| formula | symmetry | system | functional | remark | result |
|---|---|---|---|---|---|
| AuAl | Pnma | (100) face, film 12.4 angstroms in thickness | v2-sregTM | - | vacuum work function 4.44 eV |
| CdIn5Al2Sb8 | C2 | dopants on nearby sites | MS1 | doubtful: it includes the strain energy of another functional's geometry | defect–defect interaction energy (negative if attractive) 0.067 eV |
| RuIr2NiAl4 | P4mm | Ag(Ir) (14-fold site), substitution level 1/8 | SevenNet-0 (machine-learned potential) | - | substitution energy E_sub 1.55 eV |
| MgLa6Sn | P4/mmm | - | DFT (LDA) | - | density of states N(E) averaged over approximately E_F ± 0.4 eV 1.297 states/eV per atom |
| Sc2Pd8Te | P4/mmm | - | MS-B86bl | - | density of states N(E) averaged over approximately E_F ± 0.4 eV 0.299 states/eV per atom |
| Sc4SbTe3 | Cmmm | Sc(i)^{×}, 32-atom supercell, referenced to the pure elements | PET-OMat-S (machine-learned potential) | - | formation energy 2.56 eV |
| Zr5Al2Sb | Fmmm | - | DFT-r2SCAN | - | density of states N(E) averaged over approximately E_F ± 0.4 eV 1.049 states/eV per atom |
| HfPtSe2Te2 | P-3m1 | I(Te), substitution level 1/8 | r2SCAN+rVV10 | - | a-axis length 3.818 Å; unit-cell parameter c 12.16 Å; ⟨d⟩ from the doped site to its 3 NNs 2.926 Å; change in cell volume per atom 0.629 % |